When an O2_i molecule in a-In-Ga-Zn-O at an In:Ga:Zn atomic ratio of 3:2:1 (mean for sites next to voids, Fermi energy at the conduction band edge, with respect to gaseous O2) is calculated with HSE06 (relaxed in HSE06) (remark: a learned potential made the glass; not checked against measurements, and a related check on crystals missed; without dispersion), the E^f (q = 0) is 1.20 eV, the E^f (q = -1) is 0.56 eV and the E^f (q = -2) is 0.18 eV.

When a Zr monovacancy (VZr) in ZrSi2 (space group Cmcm) is calculated with PBEsol + dilute-defect thermodynamics (remark: the same calculation in r2SCAN missed its lab check on diffusion in compounds), the effective defect formation energy E_f,eff from the local Arrhenius slope of concentration at 300 °C, stoichiometric compound is 1.26 eV, the effective defect formation energy E_f,eff from the local Arrhenius slope of concentration at 300 °C, off-stoichiometric with 0.2 at.% excess Si is 0.06 eV and the effective defect formation energy E_f,eff from the local Arrhenius slope of concentration at 300 °C, off-stoichiometric with 0.2 at.% excess Zr is 3.78 eV.

When Rh_W in free-standing monolayer 2H-WSe2 is calculated with DFT-HSE06 (remark: a hybrid suits the metal reservoir poorly; not checked against measurements), the formation energy in the neutral charge state with chemical potentials from fcc Rh and bcc W is 2.69 eV.

We ran B2GP-PLYP-D3(BJ)//ωB97X-D3(BJ) on the dipolar dissociation (DD) channel e⁻ + RuCl(NH2) → Cl⁻ + [Ru(NH2)]⁺ + e⁻ (gas phase) (remark: not checked against measurements) and found that its thermochemical threshold at 0 K is 7.82 eV.

When the reaction HN(CH3)2* → N(CH3)2* + H* on Si-terminated NbSi2(10-12) is calculated with optB88-vdW//rev-vdW-DF2 (remark: not checked against measurements), the energy change of the surface reaction, each species adsorbed on its own is -0.62 eV.

We ran harmonic transition-state theory on RPBE//rev-vdW-DF2 on the conversion of adsorbed Ru(C2H5) and adsorbed oxygen into adsorbed Ru(C2H4) and adsorbed OH on Ru(10-15) and found that its base-10 logarithm of the per-site forward rate constant in s⁻¹ at 200 °C and unit coverages is 1.1, its base-10 logarithm of the per-site forward rate constant in s⁻¹ at 300 °C and unit coverages is 3.3, its base-10 logarithm of the per-site forward rate constant in s⁻¹ at 400 °C and unit coverages is 4.8 and its common logarithm of the rate constant of the back reaction in s⁻¹ per site, at 300 °C and unit coverages is 2.6.

When the formation of the CO⁺/MoH⁻ ion pair in electron collisions with free MoH(CO) molecules is calculated with r2SCAN-D4//ωB97X-D3(BJ) (remark: not checked against measurements; a ground state's spin is unsure), the thermochemical threshold at 0 K is 14.51 eV.

We ran DFT-r2SCAN on the recoil ejection of Si(NH2) from the surface of (0001)-oriented beta-Si3N4 with 6.0 NH2 plus 6.0 NH per nm² of surface (Si(NH2) launched as a whole along the outward normal, its Si having 3 bonds to surface N and lying 2.27 Å below the outermost atom, 1.50 nm² surface cell, T = 0 K) and found that its mean length of its Si-N bonds to the surface (before the kick) is 1.72 Å, its Si-N bond length within the group (before the kick) is 1.73 Å, its mean N-H bond length within the group (before the kick) is 1.01 Å, its net Bader (AIM) charge on the group in the pre-recoil state is 2.31 e, its initial Bader charge of the Si recoil atom is 3.08 e and its mean Bader charge on the bonded N neighbors before the kick is -2.21 e.

When Ta2Te3 (space group C2/m) (r2SCAN structure, axes b < c < a) is calculated with DFT-PBEsol (remark: without dispersion, so weakly bound layers or chains may lie too far apart), the resistivity times electron mean free path (same λ for all states, from the directional mean of the conductivity) is 55.4 ×10⁻¹⁶ Ω m².

We ran ωB97M-V//ωB97X-D3(BJ) on the gas-phase dissociative ionization e⁻ + SnF(OH)3 → Sn(OH)3⁺ + F + 2 e⁻ (remark: not checked against measurements) and found that its thermochemical threshold at 0 K is 12.86 eV.

We ran scalar-relativistic CCSD(T) on an isolated pair of neutral Mg and Sn atoms (lowest electronic state found, head-on collision, by centre-of-mass energy) (remark: not checked against measurements; less sure, as one determinant describes the pair poorly) and found that its minimum approach distance at an energy of 300 eV is 0.771 angstrom.

We ran DFT-r2SCAN on a free-standing 0.74 nm thick (111) film of NiAl (space group Pm-3m) (9 atomic layers, both faces Al-terminated, with 7.1 F atoms/nm² adsorbed in an ordered layer on the top face, 300 K, current along [1-21]) (remark: not checked against measurements) and found that its ballistic Landauer conductance per unit width at μ − EF = -0.2 eV is 7.67 G₀/nm, its ballistic Landauer conductance per unit width at μ − EF = -0.1 eV is 8.11 G₀/nm, its ballistic Landauer conductance per unit width at μ − EF = +0.1 eV is 9.92 G₀/nm and its ballistic Landauer conductance per unit width at μ − EF = +0.2 eV is 10.5 G₀/nm.